compound, system, functional, remark, result
amorphous InGaZnO4, "O atom (bonded to 2 In and 1 Ga; 3.67 Å from the defect) at an O vacancy (charge 0; the missing O was bonded to 2 In and 1 Zn; nearest metals In at 1.7 Å, In at 2.0 Å, Zn at 2.6 Å, Ga at 3.4 Å and Ga at 3.7 Å)", r2SCAN, not checked against measurements; a learned potential made the glass; with the core hole its sign may differ, "ΔEB(O 1s, initial state) with respect to the pristine-film O average -0.13 eV; initial-state chemical shift of the O 1s XPS binding energy from the same atom's defect-free value -0.12 eV"
"OH-terminated α-cristobalite SiO2(101), 4.9 single SiOH/nm²", "reaction O-SiMe3* + WF6 → O-WF5* + SiMe3F (inhibitor's displacement; following O-H* + SiMe3(NMe2) → O-SiMe3* + HNMe2; the grafted Si is bonded to one O of the surface), 1.63 nm² slab cell", transition-state theory on r2SCAN+rVV10, not checked against measurements; a higher saddle may lie on the way, "log10 k (s⁻¹) for barrier crossing from the adsorbed state, 300 °C -4.7; log10 k (s⁻¹) for barrier crossing from the adsorbed state, 400 °C -2.6"
gas-phase dissociative electron attachment e⁻ + GaMe2(SMe) → GaMe2 + SMe⁻, -, CCSD(T)//ωB97X-D3(BJ), not checked against measurements, 0 K thermochemical threshold energy 1.85 eV
gas-phase dissociative electron attachment e⁻ + Zr(NHMe)4 → Zr(NHMe)3 + NHMe⁻, -, r2SCAN-D4//ωB97X-D3(BJ), not checked against measurements, 0 K thermochemical threshold energy 3.41 eV